At the PBEsol level, barium titanate [Amm2] (-2.4% biaxial strain in the (001) plane) shows an energy relative to the unstrained cell of 17.77 meV/atom and a mean in-plane stress, positive in tension of -9.369 GPa.

According to GFN1-xTB (tight binding), Mo3WS5Se3 [P3m1] (-1.6% biaxial strain in the (0001) plane) (remark: doubtful: it relaxed to a cell whose proportions differ from the given one's by over 8%) has an energy relative to the unstrained cell of 5.641 meV/atom and a mean in-plane stress, positive in tension of -3.150 GPa.

According to rigid-ion Morse (force field), ScAlO3 [C2/m] (-2.25% biaxial strain in the (001) plane) has an energy relative to the unstrained cell of 12.79 meV/atom and a mean in-plane stress, positive in tension of -9.139 GPa.

At the PBEsol level, PdZnPb8 [C222] (+0.8% biaxial strain in the (010) plane) shows an energy relative to the unstrained cell of 0.700 meV/atom and a mean in-plane stress, positive in tension of 0.446 GPa.

According to PBE, InAlO3 [R3c] (+4.5% biaxial strain in the (0001) plane) has an energy relative to the unstrained cell of 52.59 meV/atom and a mean in-plane stress, positive in tension of 16.97 GPa.

At the Stillinger-Weber (force field) level, Cd3Hg2S2Te3 [Cm] (+1.5% biaxial strain in the (001) plane) shows an energy relative to the unstrained cell of 2.965 meV/atom and a mean in-plane stress, positive in tension of 1.047 GPa.

At the MACE-MPA-0 (machine-learned potential) level, silica [Ama2] (+2% biaxial strain in the (100) plane) shows an energy relative to the unstrained cell of 2.538 meV/atom and a mean in-plane stress, positive in tension of 1.319 GPa.

According to PET-MAD-S 1.6 (machine-learned potential), NbRh [Pmma] (+3% shear strain between [010] and [100]) has an energy relative to the unstrained cell of 2.010 meV/atom and a shear stress of 1.331 GPa.

According to MACE-MPA-0 (machine-learned potential), YSc2InN4 [Pmmm] (+1% biaxial strain in the (100) plane) has an energy relative to the unstrained cell of 3.030 meV/atom and a mean in-plane stress, positive in tension of 3.757 GPa.

At the r2SCAN+D3(BJ) level, 2H-tin disulfide (-2.4% biaxial strain in the (0001) plane) shows an energy relative to the unstrained cell of 14.36 meV/atom and a mean in-plane stress, positive in tension of -4.333 GPa.

According to PBEsol, ordered In0.5Ga0.5N [Cm] (-1.2% biaxial strain in the (010) plane) has an energy relative to the unstrained cell of 3.819 meV/atom and a mean in-plane stress, positive in tension of -3.531 GPa.

According to rSCAN, a sheet of MoTe2 (+2.4% biaxial strain in its plane) has an energy relative to the unstrained cell of 13.63 meV/atom and a mean in-plane stress, positive in tension of 2.388 N/m.